{"compound": "Ta3Mo2Pd", "space_group": "P4/mmm", "method": "r2SCAN", "shear modulus G [GPa]": 72.1, "E-modulus [GPa]": 196, "Poisson's ratio σ": 0.36, "density [g/cm3]": 14, "bulk modulus B [GPa]": 228, "universal elastic anisotropy index": 0.70}